First-principles data

Q: What does AFQMC give for GaPOS3 (P1)?
A: The cohesive energy is 3.954 eV/atom.

Task: estimate the r2SCAN result for In4Al3P6Bi (Cm).
Answer: energy of formation -0.4 eV/atom

Q: What does r2SCAN give for CuCo2Ni3 (P-3m1)?
A: The net moment is 1.0 μB/atom.

Task: estimate the MACE-MPA-0 (machine-learned potential) result for Zr2CoSi2 (Immm).
Answer: volume 16 Å³/atom